First-principles data

Crystal; Functional; Remark; Minimum adsorbate–surface Cl–Sc distance [Å]; Minimum adsorbate–surface C–Sc distance [Å]; Minimum adsorbate–surface H–Sc distance [Å]; Maximum Cl–Si bond distance in the adsorbate [Å]; Si–C bond distance in the adsorbate [Å]; C–H bond distance in the adsorbate [Å]
cyclo[CH(SiCl3)CHCHCHCH] adsorbed on Sc/Si-terminated ScSi(010) (axes c < a < b); rev-vdW-DF2; some starts fell apart, so it may be short-lived; 2.72; 2.42; 2.20; 2.15; 1.88; 1.20